Calculated properties

formula & space group & functional & density of electronic states g(E) within roughly 0.2 eV on either side of the Fermi level [states/eV per atom] \\
\hline
Hf3MgN & Pm-3m & HISS+SOC & 0.523 \\